Computed values

α-cristobalite SiO2(101) with a surface NH2 density of 4.9 nm⁻², etch step (*O)SiF3 + HF(g) → *OH + SiF4(g) (HF breaking the last Si-O back bond; once the site has reacted with 2 HF), periodic slab with a lateral area of 1.63 nm² by r²SCAN+rVV10 (remark: the surface is metastable, as it has a lower form) → vacuum-referenced energy of the slab's highest occupied state after reaction and desorption of any volatile product -6.01 eV, E_LUMO of the reacted slab (E_vac = 0, any gas product removed) -0.55 eV, change in perpendicular dipole moment per cell from the starting surface to the end of the step (positive towards the vacuum, any evolved gas removed) 0.24 e Å